PET-OMAD-S (machine-learned potential) predicts that Pb3Sn2S4Se (I4mm) has an E$_{form}$ of -0.51 eV per atom.
MS0 gives a neutral Fe antisite on the Ta site ($\mathrm{Fe_{Ta}}$) in Ba3 Fe1 O9 Ta2 (#164) (periodic cell with 30 atoms) an electronic density of states near the Fermi level (within about 0.4 eV) of 0.034 states/eV per atom, a DOS spin polarization near E$_{F}$ of -0.79 %, a M$_{tot}$ per cell of 15 Bohr magnetons and a maximum site-projected spin moment of 4.176 Bohr magnetons.
HSE06 predicts that a neutral As-site vacancy ($\mathrm{V_{As}}$) (site 3 of 4) in ordered GaAs$_{0.625}$Sb$_{0.375}$ (#25) (32-atom cell, chemical potentials of the pure elements) (remark: doubtful: it includes the strain energy of another functional's geometry) has a formation enthalpy of 3.64 eV.
HSE06 predicts that a (100)-cut slab of Al3 Ir1 La1 (~9 Å thick, outermost Al replaced by Ge) has a computed electronic band gap of 0.00 eV.
LAK gives ordered Cs$_{1.5}$Rb$_{0.5}$AuP (#6) a computed electronic band gap of 1.06 eV.
r2SCAN+rVV10 predicts that Al2B5N7 (Cm) has a cell parameter a of 4.416 angstrom, a b of 18.29 angstrom and a c of 3.148 angstrom.
HSE06 predicts that N2 O1 Ta1 Y1(100) (#62) (film thickness 5.7 Å) has an EA of 2.12 eV.
PBEsol gives the (100) surface of UFe4Sn2 (P42/mnm) (7.1 Å film) a surface energy of 1.19 J/m².
HSE06 predicts that a (110)-cut slab of In4 Ti5 (~7 Å thick, outermost In replaced by Sn) has an electronic density of states near the Fermi level (within about 0.2 eV) of 0.567 states/eV per atom.
r2SCAN gives Sc replacing Sr ($\mathrm{Sc_{Sr}}$) in O8 Sr6 Ti1 (#225) (on 1 of 12 sublattice sites) a maximum site-projected spin moment of 0.677 Bohr magnetons.
r2SCAN gives Pb3 Se4 Sn1(010) (#12) (film thickness 6.4 Å) a surface energy of 0.54 J/m².
WC predicts that a neutral Al vacancy (site 4 of 5) in Pt3NiCuAl7 (Amm2) (24-atom cell, from the pure elements) (remark: doubtful: it includes the strain energy of another functional's geometry) has a formation enthalpy of 2.58 eV.